Compound; Space group; System; Method; Result
LiMg2; P6_3/mmc; under uniaxial strain of -2% in the [0001] direction; PBEsol; "elastic strain energy 2.089 meV/atom; uniaxial tensile stress (negative in compression) -1.440 GPa"
Pb2HfTiO6; P4mm; (001) in-plane biaxial strain of +1.5%; LDA; strain perpendicular to the (001) plane -1.409 %
Pb2ZrSnO6; Fm-3m; same cell size and shape as Ba2ZrSnO6; HSE06@PBE; calculated min. direct gap 3.666 eV
Sr2NbSnO6; P4/mmm; -; MACE-MPA-0 (machine-learned potential); atomic volume 13.9 A^3/atom